Simulation summary

Crystal	Space group	Theory	Voigt–Reuss–Hill shear modulus [GPa]	Modulus of elasticity (Hill average) [GPa]	Isotropic Poisson ratio (VRH)	Longitudinal sound speed in the polycrystalline material [km s⁻¹]	Transverse elastic wave velocity in the polycrystal [km s⁻¹]	Debye characteristic temperature from elastic data [K]
PbCsH	P21/m	PET-MAD-S 1.6 (machine-learned potential)	7.36	17.84	0.212	1.957	1.183	118.0
AuAg7	C2/m	EAM (force field)	31.46	85.85	0.364	3.560	1.645	214.6